DFT results

formula; space group; functional; remark; highest zone-center phonon [cm⁻¹]
Sn3Si4C2Ge5; R3m; PET-OMAD-S (machine-learned potential); without LO-TO splitting; 725